First-principles data

formula; symmetry; functional; result
Sr2LaAg; P4mm; r2SCAN; volume 40 Å³ per atom
orthorhombic LiLa4NiO8; No. 65; r²SCAN+U; electron mass (along a) 36 m_e